crystal	symmetry	theory	remark	result
orthorhombic Y2Al3	Fdd2	r²SCAN	-	C11 141 GPa; C12 50.2 GPa; C13 29.8 GPa; C22 121 GPa; C23 50.2 GPa; C33 144 GPa
triclinic Li3B7O12	P-1	r²SCAN	-	ΔH_f -2.59 eV per atom
triclinic Sr2LaWO6	P-1	r2SCAN+U	-	ΔH_f -3.04 eV per atom
orthorhombic ZnMnSnS4	Imma	r²SCAN	-	net magnetic moment μ 0.00 μB per atom
orthorhombic LaAuZn2Si	Imm2	r²SCAN	metallic, and in good metals electrons carry most of the heat	Wiedemann–Franz estimate of κ_e at T = 300 K 36 W m-1 K-1; Pugh's ductility index (B/G) 2.07; compressional wave velocity 4.33 km/s; transverse acoustic velocity 2.35 km/s; mean sound velocity v_m 2.62 km/s; Debye temperature T_D 291 K; minimal lattice thermal conductivity (k_min) 0.70 W m-1 K-1
orthorhombic BaYCuSe3	Cmcm	r2SCAN+rVV10	-	electric field gradient (EFG) V_zz at copper nuclei -1.00 ×10²¹ V/m²; asymmetry parameter η of the Cu EFG tensor 0.67; magnitude of C_Q(Cu) 5.33 MHz; highest Cu NQR frequency 2.86 MHz
hexagonal CeHBrCl	P-6m2	r2SCAN+rVV10	-	largest sphere-integrated spin magnetisation 0.93 μ_B
orthorhombic Ba(O2)3	Pbca	r²SCAN	-	electric field gradient (EFG) V_zz at barium nuclei 6.59 ×10²¹ V/m²; asymmetry parameter η of the Ba EFG tensor 0.21; magnitude of C_Q(Ba) 37.6 MHz; highest Ba NQR frequency 18.9 MHz